At the DFT-r2SCAN level, trigonal KIrAsO$_{6}$ [P312] shows an average net Bader charge per K atom of 0.90 e, an average net Bader charge per Ir atom of 2.25 e, an average net Bader charge per As atom of 2.80 e and an average net Bader charge per O atom of -0.99 e.
At the r²SCAN+U level, SrMnSbO6 [P312] shows an average net Bader charge per Sr atom of 1.71 e, an average net Bader charge per Mn atom of 2.04 e, an average net Bader charge per Sb atom of 3.05 e and an average net Bader charge per O atom of -1.13 e.